## Th3Ga4 [P-4m2], (001) surface
DFT (PBE) results
surface formation energy: 1.0 J/m2

## BaNiSn3 [I4mm], (001) surface, no spin
DFT (PBE) results
surface formation energy: 0.7 J/m2

## tetragonal ScAu4 [No. 87], (1 1 0) facet
r2SCAN+rVV10 results
surface formation energy: 1.6 J/m2

## cubic Ac3Sn [No. 221], (1 1 0) facet
DFT (PBE) results
surface formation energy: 0.7 J/m2

## tetragonal ThRuSi3 [No. 107], (1 0 1) facet
r2SCAN+rVV10 results
surface formation energy: 1.9 J/m2

## tetragonal Ca2CuNiN2 [No. 136], (0 0 1) facet
r2SCAN meta-GGA results
surface formation energy: 1.4 J/m2

## orthorhombic LiAlGeO4 [No. 74], (0 0 1) facet
r2SCAN meta-GGA results
surface formation energy: 1.4 J/m2

## ZrWTc2 [Fm-3m], (111) surface
r2SCAN+rVV10 results
surface formation energy: 3.4 J/m2

## orthorhombic potassium metaniobate, (0 3 1) facet
r2SCAN+rVV10 results
surface formation energy: 1.2 J/m2

## Cs2PdPt2S4 [Cmcm], (100) surface
r2SCAN+rVV10 results
surface formation energy: 0.2 J/m2

## orthorhombic dicalcium silicide, (0 1 1) facet
r2SCAN meta-GGA results
surface formation energy: 0.8 J/m2

## tetragonal CsPt2B2 [No. 139], (1 0 3) facet
r2SCAN+rVV10 results
surface formation energy: 0.6 J/m2